Relaxed structures from a DFT study of O on C's site next to Ti on Si's site in SiC (P63mc); 4H polytype, on the hexagonal site of C and the quasi-cubic site of Si

They can include metastable forms, forms that only their symmetry keeps from distorting, and reference structures, such as a clean host or a free molecule. Many lattices were held, and may come from another functional. Learned potentials proposed many of the starting structures, and made any amorphous part.

A supercell with the defect (79 C, 1 O, 79 Si and 1 Ti atoms, charge +1, net moment 1 μB), relaxed in HSE06:
160
Lattice="-6.1558 10.6622 0 7.6948 -2.6655 -10.0772 -12.3116 -5.3311 0" pbc="T T T"
Si -0.036 -5.32 -10.064
Si -1.541 -2.668 -10.071
Si 7.685 -2.661 -10.074
Si 4.623 -2.642 -10.073
Si -6.167 -0.032 -10.075
Si -3.084 -0.038 -10.065
Si 3.078 -0.006 -10.076
Si -1.418 2.645 -10.059
Si 4.615 2.65 -10.075
Si -7.727 2.668 -10.074
Si 1.566 2.661 -10.076
Si 0.026 5.344 -10.071
Si -3.034 5.444 -10.058
C -6.156 -5.331 -8.183
C -3.078 -5.33 -8.183
C -7.696 -2.67 -8.182
C -4.617 -2.666 -8.182
C -1.536 -2.664 -8.183
C 1.537 -2.67 -8.192
C 4.617 -2.663 -8.184
C -9.232 0 -8.19
C -6.158 -0.005 -8.187
C -3.075 -0.002 -8.182
C -0.003 0.001 -8.192
C 3.078 -0.003 -8.184
C -10.775 2.668 -8.183
C -7.701 2.666 -8.186
C -1.553 2.682 -8.215
C 1.54 2.666 -8.19
C -6.157 5.335 -8.181
C -3.071 5.312 -8.214
C 0.006 5.334 -8.189
C -4.621 2.664 -8.149
Si -4.619 -6.218 -7.554
Si -6.156 -3.557 -7.554
Si -3.077 -3.553 -7.56
Si -0.003 -3.556 -7.553
Si -7.694 -0.889 -7.559
Si -4.62 -0.888 -7.559
Si -1.542 -0.89 -7.554
Si 1.538 -0.89 -7.559
Si -9.233 1.777 -7.558
Si -6.149 1.781 -7.565
Si -3.105 1.783 -7.567
Si 0.005 1.775 -7.562
Si 3.079 1.774 -7.554
Si -7.696 4.439 -7.558
Si -4.626 4.417 -7.566
Si -1.527 4.449 -7.556
Si 1.546 4.444 -7.556
Si -3.079 7.113 -7.562
Si 0.003 7.111 -7.554
Si 4.621 -0.884 -7.548
C -9.237 -3.555 -5.661
C -3.076 -3.552 -5.659
C -10.774 -0.889 -5.663
C -7.697 -0.889 -5.665
C -4.617 -0.885 -5.658
C -1.538 -0.888 -5.661
C 1.537 -0.891 -5.667
C -12.312 1.776 -5.662
C -9.234 1.775 -5.665
C -6.164 1.772 -5.658
C -3.071 1.776 -5.665
C -0.004 1.78 -5.67
C -7.692 4.441 -5.658
C -4.615 4.449 -5.665
C -1.54 4.442 -5.668
C -6.156 7.109 -5.66
C -3.079 7.103 -5.673
C -7.689 -6.216 -5.642
C -6.155 -3.557 -5.646
C -10.774 4.445 -5.647
Si -4.612 -2.658 -5.056
Si -4.618 2.665 -5.053
Si -9.225 5.332 -5.056
Si -6.15 -5.328 -5.019
Si -7.7 -2.659 -5.045
Si -1.533 -2.661 -5.044
Si -12.31 0 -5.038
Si -9.233 0 -5.043
Si -6.161 0.003 -5.042
Si -3.074 0.006 -5.044
Si 0 0.002 -5.043
Si 3.072 0.001 -5.04
Si -10.768 2.658 -5.045
Si -7.693 2.66 -5.042
Si -1.541 2.665 -5.04
Si 1.538 2.668 -5.04
Si -6.148 5.332 -5.043
Si -3.08 5.329 -5.041
Si -4.616 7.996 -5.042
Si -1.54 7.991 -5.043
C -9.24 -5.335 -3.158
C -7.696 -2.655 -3.16
C -9.232 0 -3.154
C -3.075 0.006 -3.152
C 0 0.003 -3.153
C -13.856 2.658 -3.16
C -10.762 2.657 -3.161
C -4.616 2.664 -3.155
C -1.537 2.668 -3.151
C -6.147 5.33 -3.151
C -3.076 5.327 -3.153
C -4.612 7.996 -3.152
C -10.773 -2.666 -3.149
C -4.605 -2.653 -3.139
C -12.31 0 -3.148
C -6.155 -0.003 -3.147
C -7.694 2.666 -3.147
C -9.215 5.333 -3.14
C -7.687 8.001 -3.149
C -12.291 5.341 -3.047
Si -10.719 6.249 -2.629
Si -10.776 -4.441 -2.516
Si -7.742 -4.412 -2.513
Si -12.31 -1.776 -2.517
Si -9.237 -1.77 -2.518
Si -6.164 -1.775 -2.531
Si -3.055 -1.757 -2.53
Si -13.851 0.881 -2.515
Si -10.767 0.88 -2.518
Si -7.696 0.886 -2.524
Si -4.616 0.892 -2.524
Si -1.535 0.895 -2.522
Si -12.308 3.494 -2.515
Si -9.233 3.544 -2.531
Si -15.386 3.554 -2.519
Si -6.15 3.552 -2.524
Si -3.078 3.551 -2.521
Si -7.665 6.229 -2.531
Si -4.607 6.219 -2.522
Si -6.144 8.892 -2.523
C -12.308 3.381 -0.667
C -13.999 6.306 -0.665
O -10.519 6.363 -0.719
C -10.801 -4.443 -0.621
C -12.313 -1.778 -0.621
C -9.243 -1.755 -0.621
C -6.144 -1.815 -0.63
C -13.865 0.862 -0.621
C -10.758 0.867 -0.621
C -7.696 0.887 -0.626
C -4.62 0.883 -0.624
C -1.542 0.893 -0.624
C -3.083 3.543 -0.623
C -15.386 3.553 -0.624
C -9.257 3.581 -0.63
C -6.156 3.554 -0.624
C -7.668 6.233 -0.632
C -4.608 6.219 -0.625
C -9.208 8.9 -0.63
C -6.147 8.891 -0.625
Ti -12.311 5.33 -0.208
Si -10.778 -2.666 0
Si -12.314 -0.005 0.001
Si -6.155 0.002 0.001
Si -16.921 2.665 -0.001
Si -7.689 2.664 0.001
Si -1.54 2.668 0.001
